Simulation summary

[LDA] In2YKAs2 (Pmm2, no. 25), at 3 GPa: mean atomic volume = 24.4 Å3/atom
[PBEsol] Ga2TeSe (R-3m, no. 166), -2% isotropic strain within the (11-20) plane: unit cell dimension c = 19.14 Å, mass per unit volume = 6.611 g/cc, ⟨d_NN⟩ = 2.722 Å, distance from tellurium to the closest atom in its first coordination shell = 2.820 Å, longest center-to-vertex distance in the Te coordination polyhedron = 2.865 Å, ε_zz (z normal to the (11-20) plane) = 1.963 %
[PBE] Si3C2Ge (Pm): density of states N(E) averaged over approximately E_F ± 0.4 eV = 0.126 states/eV per atom
[r²SCAN+rVV10] Co9Cu (Amm2) (remark: doubtful: it includes the strain energy of another functional's geometry): formation enthalpy = 0.04 eV per atom